First-principles data

Li2TiO3 (C2/c) by AM05 => computed largest energy gap near the Fermi level 2.458 eV, computed electronic gap between occupied and empty levels 2.458 eV
ordered Mg0.5Zn0.5O (P4/nmm, tetragonal), substitutional Ga impurity at the Zn site, 1-in-8 replacement by r²SCAN => computed largest energy gap near the Fermi level 2.317 eV, computed electronic gap between occupied and empty levels 0.000 eV; vs observed: Mg0.5Zn0.5O (alloy): band gap = 4.5 eV (film, metastable solid solution)